First-principles data

Compound & Symmetry & Case & Method & Remark & Net moment [μB per atom] \\
\hline
Mn-Fe-Ni compound MnFeNi$_2$ & R3m & (11$\bar{2}$0) surface plane, film thickness 6.1 Å & r²SCAN & - & 2.07 \\
CuAgMnSiS$_4$ & I$\bar{4}$ & - & PBEsol & - & 0.62 \\
Nd$_2$Fe$_2$O$_3$Se$_2$(100) surface & I4/mmm & film thickness 3.9 Å & PBEsol & - & 1.51 \\
Ni & R-3m & (10-11) surface, 10.5 Å film & r²SCAN & - & 0.77 \\
KSmS$_2$ (potassium samarium sulfide) & R$\bar{3}$m & - & PBEsol+SOC & - & 1.24 \\
Nb-Cr-Fe compound Nb$_5$Cr$_4$Fe & P4/mmm & - & HSE03 & - & 0.40 \\
MnFeCo4Ni4 & Pmm2 & - & HISS & doubtful: the cell isn't fully relaxed & 1.93 \\
Eu-Mg-Bi compound EuMgBi$_2$ & Fmmm & - & PBEsol & - & 1.71 \\
NbVN$_2$ (niobium vanadium nitride) & Imm2 & (100) surface plane, film thickness 8.5 Å & PBEsol & - & 0.16 \\
LuVO$_3$ perovskite & - & - & HSE06 & - & 0.40 \\
Mn$_3$Cr$_3$Fe$_5$Si$_5$ (manganese chromium iron silicide) & R3m & - & PBEsol & doubtful & 0.21 \\
PuCl$_3$ (plutonium chloride) & P6$_3$/m & (0001) surface plane, film thickness 6.2 Å & LDA+U+SOC & - & 1.14 \\
Mn-Fe-Ga compound Mn$_2$FeGa & Fm$\bar{3}$m & (110) surface plane, film thickness 4.1 Å & HSE12 & - & 2.75 \\
Na$_2$CuF$_4$ (sodium copper fluoride) & P2$_1$/c & (010) surface plane, film thickness 13.8 Å & r²SCAN & - & 0.14 \\
Ir-Co-Ni compound IrCo$_4$Ni$_3$ & P3m1 & (11$\bar{2}$0) surface plane, film thickness 6.3 Å & r²SCAN & - & 1.30 \\
Y$_2$MnAsO$_8$(100) surface & I$\bar{4}$m2 & film thickness 3.5 Å & PBEsol & - & 0.17 \\